Simulation summary

[r2SCAN] Nb-Rh-Cu compound NbRhCu4 (space group F-43m), under 6 GPa: mean atomic volume = 12 Å³/atom
[PBEsol] V6In2N (vanadium indium nitride) (space group Fm-3m): mean atomic volume = 13 Å³/atom